Relaxed structures from a DFT study of these cases:
- Sn on Ga's site with added H near the interface of amorphous Al2O3 on β-Ga2O3(-201)
- Sn on Ga's site near the interface of amorphous Al2O3 on β-Ga2O3(-201)

They can include metastable forms and reference structures, such as a clean host or a free molecule. Learned potentials proposed many of the starting structures, and made any amorphous part.

A periodic cell (Al48Ga59HO162Sn, charge +2), relaxed in r2SCAN:
271
Lattice="10.5862 0 0 0.3246 10.5813 0 0 0 25.3893" pbc="T T T"
Al 0.466 9.929 0.016
Ga 5.976 8.672 0.121
Ga 3.686 6.649 0.2
Ga 9.887 2.249 0.335
Ga 7.831 0.134 0.406
Ga 1.695 4.228 0.43
O 3.38 4.851 0.822
O 5.45 6.935 0.787
O 7.605 9.072 1.043
O 0.987 2.67 1.09
O 0.401 5.507 1.071
O 4.77 9.94 1.098
O 9.594 0.462 1.176
O 3.886 1.903 1.228
O 6.213 4.01 1.153
O 8.393 6.124 1.153
O 6.658 1.421 1.262
O 2.618 7.677 1.276
O 10.489 8.481 1.301
O 1.853 10.421 1.304
O 8.823 3.371 1.408
Ga 6.464 5.869 2.002
Ga 4.347 3.749 2.068
Ga 3.218 9.265 2.139
Ga 2.085 1.589 2.213
Ga 1.042 7.169 2.216
Ga 8.697 8.009 2.169
Ga 5.078 0.778 2.394
Ga 7.277 2.882 2.464
Ga 9.391 4.931 2.456
Ga 10.845 10.1 2.61
O 4.949 5.291 3.127
O 2.777 3.191 3.166
O 9.899 6.7 3.247
O 7.131 7.34 3.155
O 3.323 0.372 3.282
O 5.512 2.509 3.322
O 7.677 4.62 3.346
O 2.065 6.026 3.427
O 4.28 8.186 3.418
O 1.492 8.817 3.389
O 0.639 1.056 3.49
O 9.271 9.426 3.46
O 6.45 10.251 3.513
O 8.321 1.76 3.608
O 10.519 3.926 3.579
Ga 3.784 6.484 3.914
Ga 1.666 4.343 4.043
Ga 5.99 8.523 3.978
Ga 7.799 0.085 4.128
Ga 10.015 2.25 4.119
Ga 3.19 0.515 5.122
Ga 9.761 6.872 5.101
Ga 5.384 2.626 5.163
Ga 7.571 4.749 5.179
Ga 1.375 8.948 5.21
O 4.88 0.953 5.73
O 9.259 5.213 5.744
O 7.063 3.08 5.768
O 3.664 6.595 5.846
O 0.841 7.285 5.757
O 3.047 9.44 5.758
O 4.234 3.816 5.932
O 1.5 4.481 5.921
O 6.424 5.938 5.937
O 8.617 8.039 5.941
O 5.86 8.697 5.878
O 7.681 0.242 5.982
O 2.064 1.706 5.951
O 9.868 2.383 5.981
O 10.799 10.152 5.985
Ga 0.502 1.134 6.948
Ga 2.683 3.234 6.938
Ga 4.86 5.357 6.888
Ga 1.912 6.218 6.917
Ga 7.063 7.474 6.911
Ga 4.099 8.34 6.881
Ga 9.225 9.584 6.95
Ga 6.25 10.461 6.943
Ga 8.109 2.012 6.982
Ga 10.297 4.131 6.952
O 5.278 7.106 7.915
O 9.31 0.768 7.985
O 6.56 1.412 8.009
O 0.919 2.897 7.971
O 8.742 3.552 8.021
O 3.12 5.008 7.959
O 0.371 5.637 8.006
O 2.545 7.759 7.973
O 7.445 9.202 7.977
O 4.72 9.857 7.988
O 1.535 0.087 8.217
O 3.714 2.188 8.215
O 5.875 4.327 8.236
O 8.068 6.431 8.24
O 10.246 8.529 8.214
Ga 3.246 0.492 8.736
Ga 5.412 2.624 8.74
Ga 9.789 6.835 8.73
Ga 1.367 8.975 8.671
Ga 7.581 4.746 8.772
Ga 5.156 7.247 9.72
Ga 9.158 0.918 9.82
Ga 0.759 3.045 9.808
Ga 2.995 5.09 9.798
Ga 7.321 9.346 9.819
O 0.263 1.374 10.391
O 2.46 3.45 10.4
O 6.816 7.663 10.445
O 9.001 9.815 10.397
O 4.644 5.62 10.451
O 3.103 0.618 10.621
O 8.005 2.109 10.632
O 5.286 2.746 10.629
O 10.174 4.219 10.619
O 1.804 6.257 10.632
O 9.706 6.99 10.632
O 4.054 8.443 10.609
O 1.219 9.12 10.574
O 6.178 10.549 10.612
O 7.446 4.914 10.676
Ga 1.314 0.342 11.596
Ga 6.477 1.494 11.637
Ga 3.506 2.386 11.636
Ga 5.677 4.43 11.621
Ga 8.03 6.625 11.604
Ga 10.031 8.785 11.642
Ga 4.663 10.023 11.646
Ga 8.638 3.627 11.659
Ga 0.228 5.689 11.669
Sn 2.421 7.868 11.672
H 5.9 6.771 11.857
O 1.968 1.812 12.634
O 4.125 3.932 12.631
O 6.182 6.213 12.609
O 8.506 8.171 12.632
O 10.699 10.294 12.606
O 4.726 1.161 12.705
O 6.912 3.353 12.737
O 2.872 9.632 12.693
O 7.507 0.424 12.834
O 9.693 2.57 12.829
O 1.288 4.665 12.849
O 9.097 5.432 12.759
O 0.667 7.553 12.798
O 5.654 8.881 12.86
O 3.469 6.787 13.018
Ga 9.2 0.892 13.367
Ga 0.793 2.988 13.409
Ga 7.356 9.333 13.446
Ga 2.964 5.058 13.487
Ga 5.042 7.377 13.7
Al 4.662 1.222 14.53
Al 2.768 9.791 14.487
Al 6.887 3.402 14.556
Al 9.126 5.524 14.607
Al 0.558 7.666 14.659
O 4.443 10.159 14.935
O 6.291 1.778 14.976
O 1.269 0.31 15.135
O 8.551 3.898 15.051
O 10.766 5.989 15.102
O 9.067 0.992 15.189
O 0.732 2.965 15.228
O 5.674 4.581 15.196
O 2.169 8.273 15.176
O 3.518 2.332 15.345
O 2.886 5.059 15.279
O 7.97 6.696 15.288
O 7.239 9.494 15.274
O 9.967 8.782 15.406
O 5.288 7.378 15.466
Al 1.837 1.761 16.037
Al 6.444 6.077 15.997
Al 7.291 0.72 16.139
Al 4.062 3.905 16.126
Al 9.627 2.773 16.227
Al 10.479 10.389 16.198
Al 5.563 9.099 16.252
Al 1.349 5.164 16.465
Al 8.451 8.33 16.473
O 7.951 2.309 17.025
Al 2.335 8.343 17.023
O 5.621 0.181 17.057
O 0.09 1.417 17.126
O 10.465 4.203 17.193
O 8.704 10.229 17.246
O 1.483 6.804 17.322
O 3.941 9.102 17.282
O 2.643 4.176 17.436
O 6.955 5.246 17.433
O 6.756 8.109 17.374
O 1.032 9.511 17.441
O 2.587 1.08 17.558
O 5.095 3.527 17.657
O 9.306 7.192 17.7
Al 4.075 0.194 17.945
Al 6.982 3.405 18.12
Al 1.054 0.472 18.31
Al 8.246 5.926 18.406
Al 3.811 4.115 18.736
Al 0.324 7.405 18.706
Al 7.794 0.516 18.866
Al 10.228 4.082 18.935
O 8.477 4.227 19.008
O 6.632 1.9 19.162
Al 6.632 8.254 19.158
O 10.697 5.736 19.556
O 2.11 7.903 19.581
O 4.374 0.447 19.682
O 4.178 5.564 19.655
O 7.499 6.793 19.743
O 4.924 8.336 19.718
O 7.552 9.619 19.733
O 0.492 2.846 19.842
O 9.171 0.678 19.886
O 10.305 8.575 19.922
O 1.185 0.158 19.964
O 3.499 2.929 19.999
Al 3.606 7.173 20.122
Al 5.225 2.062 20.291
Al 1.954 3.051 20.826
Al 4.417 9.709 20.806
Al 10.545 1.259 20.921
Al 1.239 9.093 20.852
Al 9.071 9.585 20.891
O 5.826 3.716 20.956
Al 5.035 5.292 21.339
Al 0.333 5.806 21.311
Al 7.995 6.48 21.422
O 1.671 4.644 21.664
O 9.253 5.224 21.844
O 4.089 6.85 21.803
O 2.918 9.403 21.765
O 8.657 8.019 21.937
O 10.61 10.223 21.926
O 5.413 1.469 21.98
O 1.58 1.806 21.956
O 0.923 7.315 21.986
O 6.409 6.229 22.083
O 5.549 9.308 22.091
O 9.509 2.197 22.234
O 8.154 10.543 22.315
Al 6.171 0.059 22.749
Al 5.62 3.13 22.762
O 4.296 4.393 22.756
Al 5.487 7.631 22.832
Al 8.903 3.72 22.899
Al 9.264 0.639 23.218
Al 2.657 4.744 23.167
O 7.204 3.698 23.487
Al 3.109 9.395 23.557
Al 1.747 1.704 23.68
Al 0.988 7.359 23.724
Al 8.632 8.276 23.686
O 6.923 7.95 23.997
O 3.065 0.516 24.096
O 2.07 3.391 24.149
O 2.196 6.116 24.212
O 9.877 7.026 24.234
O 4.271 8.142 24.191
O 1.53 8.94 24.258
O 0.244 1.016 24.359
O 5.28 2.413 24.406
O 9.767 4.125 24.413
O 9.414 9.718 24.405
O 6.214 10.49 24.506
O 8.266 1.663 24.672
Al 4.498 0.966 25.132
Al 6.831 2.875 25.137
Al 9.59 5.644 25.287

A periodic cell (Al48Ga59HO162Sn, charge +2), relaxed in r2SCAN:
271
Lattice="10.5862 0 0 0.3246 10.5813 0 0 0 25.3893" pbc="T T T"
Al 0.463 9.931 0.017
Ga 5.975 8.677 0.122
Ga 3.683 6.654 0.204
Ga 9.881 2.254 0.338
Ga 7.828 0.141 0.41
Ga 1.691 4.231 0.434
O 3.377 4.856 0.822
O 5.448 6.941 0.788
O 7.603 9.077 1.043
O 0.983 2.673 1.09
O 0.4 5.514 1.07
O 4.767 9.947 1.099
O 9.591 0.468 1.176
O 3.882 1.908 1.232
O 6.207 4.017 1.156
O 8.392 6.134 1.154
O 6.654 1.428 1.263
O 2.616 7.685 1.278
O 10.489 8.488 1.302
O 1.851 10.426 1.305
O 8.818 3.38 1.409
Ga 6.459 5.879 2.01
Ga 4.343 3.758 2.074
Ga 3.217 9.271 2.145
Ga 2.082 1.596 2.217
Ga 1.041 7.177 2.22
Ga 8.695 8.017 2.172
Ga 5.074 0.786 2.4
Ga 7.272 2.894 2.466
Ga 9.387 4.942 2.46
Ga 10.845 10.108 2.613
O 4.944 5.301 3.133
O 2.772 3.202 3.167
O 9.899 6.712 3.25
O 7.127 7.351 3.159
O 3.32 0.379 3.287
O 5.508 2.519 3.326
O 7.672 4.634 3.349
O 2.067 6.037 3.435
O 4.28 8.193 3.425
O 1.493 8.827 3.392
O 0.635 1.066 3.49
O 9.269 9.437 3.459
O 6.447 10.257 3.517
O 8.319 1.771 3.605
O 10.518 3.937 3.576
Ga 3.784 6.494 3.933
Ga 1.663 4.355 4.05
Ga 5.988 8.53 3.993
Ga 7.796 0.097 4.127
Ga 10.012 2.263 4.118
Ga 3.192 0.519 5.13
Ga 9.759 6.888 5.106
Ga 5.381 2.643 5.17
Ga 7.567 4.77 5.184
Ga 1.384 8.956 5.215
O 4.881 0.967 5.732
O 9.26 5.225 5.741
O 7.062 3.098 5.767
O 0.84 7.296 5.762
O 3.053 9.445 5.773
O 4.234 3.835 5.941
O 1.499 4.497 5.928
O 6.418 5.956 5.948
O 3.665 6.609 5.866
O 8.608 8.054 5.936
O 5.855 8.706 5.894
O 7.682 0.261 5.978
O 2.068 1.719 5.95
O 9.872 2.397 5.978
O 10.804 10.159 5.987
Ga 0.501 1.151 6.941
Ga 2.686 3.247 6.942
Ga 4.861 5.376 6.911
Ga 1.907 6.234 6.931
Ga 7.06 7.488 6.929
Ga 4.103 8.348 6.917
Ga 9.221 9.595 6.943
Ga 6.25 10.479 6.946
Ga 8.11 2.027 6.978
Ga 10.297 4.151 6.956
O 9.316 0.782 7.979
O 6.559 1.433 8.007
O 0.924 2.914 7.971
O 8.746 3.563 8.013
O 3.118 5.023 7.972
O 0.367 5.657 8.021
O 5.28 7.118 7.967
O 2.535 7.775 7.987
O 7.449 9.229 7.969
O 4.722 9.877 7.999
O 1.533 0.11 8.215
O 3.716 2.206 8.224
O 8.075 6.436 8.231
O 10.231 8.54 8.217
O 5.872 4.346 8.251
Ga 3.245 0.511 8.736
Ga 1.351 9 8.651
Ga 5.417 2.64 8.759
Ga 7.587 4.754 8.771
Ga 9.779 6.849 8.764
Ga 9.171 0.939 9.812
Ga 0.773 3.062 9.806
Ga 3.014 5.095 9.807
Ga 5.224 7.225 9.803
Ga 7.33 9.385 9.809
O 0.275 1.391 10.391
O 2.471 3.46 10.411
O 6.874 7.708 10.431
O 9.008 9.843 10.398
O 4.624 5.638 10.516
O 5.864 0.009 10.604
O 3.107 0.615 10.624
O 8.021 2.129 10.612
O 5.287 2.779 10.642
O 10.197 4.234 10.621
O 1.217 9.139 10.559
O 7.469 4.904 10.658
O 1.836 6.253 10.69
O 9.698 7.009 10.661
O 4.083 8.424 10.665
Ga 1.318 0.359 11.594
Ga 6.494 1.541 11.637
Ga 3.533 2.394 11.625
Ga 8.65 3.643 11.643
Sn 2.41 7.905 11.644
Ga 10.008 8.783 11.627
Ga 4.691 10.039 11.645
Ga 5.724 4.507 11.668
Ga 0.204 5.709 11.686
Ga 7.906 6.636 11.677
O 1.986 1.82 12.639
O 4.148 3.942 12.646
O 10.706 10.29 12.601
O 4.727 1.171 12.707
O 6.927 3.304 12.73
O 6.334 6.054 12.678
O 8.526 8.178 12.672
O 2.873 9.63 12.696
O 7.526 0.456 12.826
O 9.703 2.577 12.82
O 9.119 5.429 12.763
O 0.699 7.556 12.811
O 5.695 8.919 12.85
O 1.294 4.673 12.862
O 3.442 6.876 13.268
Ga 9.219 0.902 13.362
Ga 0.795 2.988 13.402
Ga 7.387 9.378 13.438
Ga 2.966 4.973 13.519
Ga 5.33 7.272 13.53
H 3.027 7.285 14.121
Al 4.664 1.237 14.525
Al 6.88 3.402 14.543
Al 2.788 9.803 14.481
Al 9.119 5.511 14.599
Al 0.523 7.658 14.654
O 4.45 10.177 14.934
O 6.291 1.778 14.986
O 1.274 0.286 15.141
O 8.542 3.89 15.057
O 10.761 5.981 15.103
O 2.213 8.211 15.121
O 9.079 0.996 15.188
O 0.736 2.957 15.227
O 5.66 4.559 15.218
O 3.514 2.342 15.342
O 2.885 5.073 15.301
O 7.987 6.694 15.304
O 7.257 9.503 15.268
O 5.322 7.383 15.352
O 9.976 8.782 15.412
Al 1.839 1.751 16.036
Al 6.437 6.084 15.984
Al 7.29 0.71 16.138
Al 4.072 3.899 16.145
Al 9.621 2.761 16.225
Al 5.567 9.083 16.197
Al 10.47 10.387 16.209
Al 1.335 5.146 16.474
Al 8.448 8.313 16.463
O 7.956 2.291 17.041
O 5.633 0.157 17.053
O 0.103 1.408 17.127
Al 2.347 8.319 17.054
O 10.459 4.19 17.195
O 8.717 10.22 17.242
O 1.473 6.794 17.309
O 6.742 8.086 17.349
O 3.951 9.074 17.251
O 2.637 4.165 17.443
O 6.942 5.241 17.424
O 1.05 9.498 17.425
O 2.602 1.059 17.547
O 5.089 3.516 17.677
O 9.302 7.186 17.702
Al 4.091 0.169 17.935
Al 6.977 3.399 18.121
Al 1.071 0.46 18.303
Al 8.229 5.923 18.397
Al 3.802 4.108 18.748
Al 0.312 7.396 18.705
Al 7.792 0.518 18.858
Al 10.219 4.079 18.938
O 8.468 4.229 19.005
Al 6.625 8.252 19.139
O 6.627 1.896 19.165
O 2.116 7.909 19.549
O 10.701 5.731 19.555
O 4.373 0.44 19.673
O 4.169 5.562 19.655
O 7.488 6.793 19.735
O 4.919 8.337 19.706
O 7.55 9.614 19.716
O 0.483 2.846 19.847
O 9.164 0.675 19.886
O 10.306 8.574 19.916
O 1.181 0.156 19.959
O 3.488 2.921 20.008
Al 3.605 7.174 20.119
Al 5.219 2.059 20.29
Al 1.944 3.05 20.834
Al 1.235 9.094 20.849
Al 4.417 9.707 20.803
Al 10.538 1.258 20.919
Al 9.065 9.585 20.886
O 5.817 3.715 20.953
Al 5.031 5.292 21.34
Al 0.328 5.804 21.312
Al 7.989 6.481 21.415
O 1.665 4.643 21.669
O 9.247 5.224 21.838
O 4.087 6.854 21.797
O 2.915 9.4 21.758
O 8.654 8.02 21.93
O 10.605 10.221 21.921
O 5.406 1.467 21.978
O 1.571 1.802 21.959
O 0.926 7.317 21.976
O 6.406 6.229 22.082
O 5.549 9.307 22.085
O 9.501 2.197 22.233
O 8.149 10.541 22.312
Al 6.167 0.059 22.75
Al 5.613 3.129 22.763
O 4.291 4.395 22.756
Al 5.485 7.633 22.832
Al 8.897 3.721 22.899
Al 9.259 0.639 23.219
Al 2.653 4.745 23.172
O 7.197 3.698 23.486
Al 3.106 9.397 23.555
Al 1.742 1.705 23.684
Al 0.987 7.362 23.718
Al 8.63 8.279 23.681
O 6.921 7.953 23.995
O 3.061 0.517 24.096
O 2.067 3.392 24.152
O 2.193 6.121 24.208
O 9.876 7.029 24.227
O 4.268 8.145 24.188
O 1.526 8.943 24.253
O 0.238 1.017 24.359
O 5.274 2.414 24.407
O 9.761 4.131 24.411
O 9.41 9.72 24.404
O 6.208 10.491 24.505
O 8.261 1.666 24.673
Al 4.492 0.967 25.137
Al 6.824 2.878 25.14
Al 9.588 5.65 25.288

A periodic cell (Al48Ga59HO162Sn, charge +2), relaxed in r2SCAN:
271
Lattice="10.5862 0 0 0.3246 10.5813 0 0 0 25.3893" pbc="T T T"
Al 0.457 9.941 0.018
Ga 5.971 8.684 0.122
Ga 3.679 6.663 0.203
Ga 9.88 2.264 0.336
Ga 7.825 0.147 0.41
Ga 1.689 4.241 0.431
O 3.373 4.865 0.831
O 5.444 6.951 0.796
O 0.98 2.686 1.099
O 0.393 5.521 1.077
O 7.596 9.087 1.051
O 4.762 9.955 1.105
O 9.588 0.476 1.181
O 3.879 1.917 1.238
O 6.21 4.025 1.16
O 8.386 6.139 1.161
O 6.653 1.434 1.27
O 2.615 7.69 1.286
O 10.485 8.495 1.307
O 1.847 10.437 1.311
O 8.825 3.386 1.422
Ga 6.461 5.888 2.009
Ga 4.342 3.766 2.077
Ga 3.213 9.282 2.145
Ga 2.08 1.607 2.221
Ga 1.037 7.185 2.22
Ga 8.692 8.026 2.172
Ga 5.073 0.795 2.401
Ga 7.275 2.902 2.469
Ga 9.39 4.948 2.462
Ga 10.842 10.119 2.614
O 4.946 5.31 3.135
O 2.771 3.21 3.179
O 7.128 7.359 3.164
O 3.319 0.39 3.294
O 5.511 2.528 3.328
O 9.896 6.719 3.254
O 7.68 4.64 3.362
O 2.061 6.048 3.445
O 4.276 8.206 3.43
O 1.491 8.837 3.393
O 0.634 1.075 3.499
O 9.269 9.444 3.466
O 6.444 10.269 3.524
O 8.318 1.782 3.617
O 10.515 3.95 3.596
Ga 3.783 6.504 3.923
Ga 5.987 8.54 3.989
Ga 7.796 0.106 4.127
Ga 10.012 2.272 4.128
Ga 1.661 4.365 4.056
Ga 3.195 0.531 5.135
Ga 9.756 6.903 5.103
Ga 5.392 2.651 5.169
Ga 7.586 4.776 5.196
Ga 1.381 8.975 5.213
O 4.883 0.981 5.74
O 7.069 3.109 5.78
O 9.272 5.247 5.777
O 0.834 7.316 5.762
O 3.049 9.458 5.782
O 4.236 3.843 5.925
O 1.495 4.519 5.945
O 6.422 5.965 5.938
O 3.662 6.618 5.863
O 8.606 8.062 5.943
O 5.85 8.717 5.892
O 7.685 0.273 5.98
O 2.069 1.732 5.96
O 9.879 2.417 5.993
O 10.807 10.176 5.993
Ga 2.699 3.251 6.938
Ga 4.875 5.378 6.894
Ga 1.92 6.253 6.9
Ga 7.048 7.502 6.921
Ga 4.103 8.362 6.923
Ga 9.216 9.614 6.938
Ga 6.252 10.488 6.947
Ga 0.502 1.167 6.951
Ga 8.12 2.043 6.989
Ga 10.309 4.17 6.989
O 9.324 0.799 7.985
O 6.577 1.431 8.013
O 0.932 2.945 7.996
O 8.755 3.585 8.032
O 3.137 5.015 7.952
O 5.27 7.122 7.962
O 2.519 7.779 7.989
O 7.447 9.234 7.969
O 4.721 9.891 7.996
O 0.398 5.722 8.083
O 1.54 0.131 8.223
O 3.731 2.218 8.233
O 5.873 4.335 8.246
O 8.043 6.437 8.225
O 10.225 8.567 8.214
Ga 1.349 9.027 8.648
Ga 9.719 6.892 8.749
Ga 3.254 0.523 8.758
Ga 5.44 2.625 8.781
Ga 7.577 4.755 8.802
H 1.405 6.409 9.648
Ga 9.181 0.938 9.822
Ga 0.776 3.064 9.839
Ga 3.196 4.935 9.769
Ga 5.223 7.246 9.802
Ga 7.331 9.393 9.812
O 0.289 1.38 10.399
O 2.492 3.42 10.431
O 6.881 7.709 10.422
O 9.018 9.836 10.385
O 4.698 5.617 10.491
O 1.867 6.213 10.49
O 5.867 0.02 10.596
O 3.112 0.616 10.639
O 8.025 2.125 10.615
O 4.065 8.454 10.606
O 1.228 9.078 10.558
O 5.296 2.781 10.658
O 10.204 4.24 10.652
O 7.483 4.906 10.683
O 9.726 6.996 10.653
Ga 1.333 0.362 11.623
Ga 10.014 8.773 11.614
Ga 4.7 10.036 11.643
Ga 6.5 1.534 11.655
Ga 3.552 2.386 11.684
Ga 8.647 3.626 11.659
Ga 5.731 4.513 11.739
Ga 7.863 6.64 11.713
Sn 2.454 7.907 11.69
Ga 10.709 5.708 11.785
O 10.713 10.271 12.592
O 4.742 1.159 12.721
O 1.987 1.828 12.653
O 6.94 3.29 12.748
O 4.145 3.936 12.669
O 6.333 6.064 12.718
O 8.531 8.174 12.657
O 2.872 9.648 12.701
O 7.54 0.433 12.819
O 9.723 2.569 12.824
O 1.327 4.688 12.812
O 9.09 5.424 12.802
O 0.708 7.491 12.774
O 5.689 8.901 12.826
O 3.507 6.771 12.951
Ga 9.232 0.889 13.367
Ga 0.815 3.015 13.413
Ga 7.373 9.356 13.44
Ga 2.989 5.077 13.51
Ga 5.205 7.266 13.512
Al 4.669 1.216 14.546
Al 2.787 9.766 14.499
Al 6.886 3.387 14.567
Al 9.114 5.505 14.643
Al 0.561 7.639 14.661
O 4.456 10.154 14.932
O 6.299 1.759 14.988
O 1.281 0.289 15.134
O 8.547 3.876 15.073
O 0.183 5.963 15.098
O 9.083 0.982 15.188
O 0.743 2.961 15.231
O 5.662 4.544 15.217
O 2.167 8.247 15.164
O 2.884 5.055 15.295
O 7.989 6.693 15.32
O 5.313 7.376 15.336
O 7.254 9.493 15.265
O 3.521 2.322 15.353
O 9.976 8.762 15.397
Al 1.844 1.743 16.035
Al 6.423 6.085 15.97
Al 7.292 0.689 16.138
Al 4.068 3.892 16.135
Al 9.628 2.749 16.237
Al 5.553 9.064 16.192
Al 10.481 10.367 16.199
Al 1.347 5.141 16.474
Al 8.448 8.304 16.457
O 7.956 2.275 17.048
Al 2.333 8.316 17.012
O 5.629 0.145 17.052
O 0.103 1.399 17.125
O 10.459 4.186 17.198
O 8.715 10.206 17.24
O 1.474 6.786 17.324
O 6.732 8.077 17.345
O 3.942 9.066 17.256
O 2.638 4.157 17.442
O 6.937 5.239 17.412
O 1.036 9.487 17.439
O 2.599 1.049 17.551
O 5.088 3.512 17.675
O 9.299 7.184 17.705
Al 4.086 0.156 17.935
Al 6.972 3.396 18.117
Al 1.067 0.449 18.303
Al 8.217 5.925 18.391
Al 3.802 4.106 18.745
Al 0.314 7.4 18.707
Al 7.786 0.518 18.852
Al 10.212 4.085 18.939
O 8.46 4.231 19.003
Al 6.616 8.252 19.133
O 6.621 1.896 19.168
O 10.692 5.733 19.56
O 2.1 7.9 19.584
O 4.367 0.437 19.675
O 4.166 5.559 19.659
O 7.478 6.791 19.733
O 4.911 8.334 19.712
O 7.541 9.614 19.714
O 9.152 0.675 19.89
O 0.472 2.849 19.852
O 10.296 8.574 19.922
O 1.171 0.158 19.963
O 3.484 2.922 20.009
Al 3.597 7.17 20.121
Al 5.212 2.056 20.29
Al 1.938 3.053 20.831
Al 4.407 9.705 20.804
Al 10.53 1.26 20.916
Al 1.227 9.092 20.853
Al 9.056 9.586 20.881
O 5.812 3.714 20.96
Al 5.027 5.292 21.34
Al 0.323 5.808 21.314
Al 7.983 6.483 21.411
O 1.659 4.646 21.671
O 9.24 5.227 21.844
O 4.08 6.853 21.803
O 2.907 9.406 21.766
O 8.644 8.021 21.93
O 10.597 10.225 21.927
O 5.397 1.468 21.983
O 1.566 1.806 21.96
O 0.912 7.318 21.991
O 6.401 6.231 22.084
O 5.537 9.308 22.092
O 9.494 2.2 22.237
O 8.141 10.539 22.319
Al 6.157 0.06 22.751
Al 5.606 3.131 22.762
O 4.287 4.399 22.762
Al 5.479 7.632 22.832
Al 8.89 3.725 22.9
Al 9.254 0.641 23.216
Al 2.648 4.75 23.169
O 7.191 3.702 23.489
Al 3.099 9.4 23.557
Al 1.737 1.71 23.682
Al 0.978 7.365 23.728
Al 8.622 8.286 23.678
O 6.915 7.957 23.999
O 3.053 0.521 24.102
O 2.062 3.397 24.154
O 2.185 6.12 24.219
O 9.866 7.036 24.237
O 4.261 8.146 24.195
O 1.521 8.946 24.263
O 0.234 1.024 24.364
O 5.268 2.42 24.412
O 9.754 4.133 24.418
O 9.404 9.726 24.41
O 6.201 10.496 24.51
O 8.255 1.675 24.68
Al 4.485 0.973 25.138
Al 6.818 2.884 25.139
Al 9.579 5.655 25.291
